Computed values

Within r²SCAN, the F–F complex (F_O–F_O) in cubic O₃Sc₂ [No. 206] (in its lowest form at each charge) (remark: the supercell may bias an open shell's anisotropy; not checked against measurements) is found to have a lowest eigenvalue of the elastic dipole tensor in charge state -1, with the Fermi level at the VBM (positive for lattice expansion) of 6.4 eV, a middle eigenvalue of the elastic dipole tensor, charge state -1, E_F at the valence band maximum (positive for lattice expansion) of 7.2 eV and a largest principal elastic dipole component, q = -1, Fermi level referenced to and set at the VBM (positive sign for lattice dilation) of 11.8 eV. Within rev-vdW-DF2, *CHCF₂ → *CCF₂ + *H over Ir(100) (remark: not checked against measurements) is found to have a reaction energy E_rxn, non-interacting separate adsorbates of -0.29 eV. An O atom (in C5O5W; bonded to C; one of 5 alike) of the adsorbed product of the step W(CO)6 → W(CO)5* + CO* on bare Al(111) (coverage 0.91 per nm²) was studied in PBEsol ΔSCF on r2SCAN+rVV10 geometries (remark: its lab check passed, but had no case like this; the product may have lower forms), where its O 1s binding energy (referenced to the Fermi level, calibrated to one measured line) equals 532.71 eV. the gas-phase oxidative addition Ir(acac)(cod) + CH4 → IrH(acac)(CH3)(cod) (acac: acetylacetonate, cod: 1,5-cyclooctadiene) was studied in PBE0-D3(BJ)//ωB97X-D3(BJ) (remark: the same calculation in ωB97M-V missed its lab check on transition metals' reaction enthalpies; a species has a lower, rearranged form), where its enthalpy change from reactants to products at 298 K equals 57.6 kJ/mol.